First-principles data

[PBEsol] Sr₄RhAg, (010)-oriented slab, slab thickness of about 14 Å, indexed in the ordered cell, Sr atoms nearest the surface replaced with Ca: density of states within about 0.2 eV of the Fermi level = 0.669 states/eV per atom
[PET-OMat-S+D3(BJ) (machine-learned potential)] Ga₆AlSb₇ in No. 1, neutral vacancy on the Ga sublattice (V_Ga) (site 4 of 6), 28-atom cell, chemical potentials of the pure elements: defect formation energy = 1.9 eV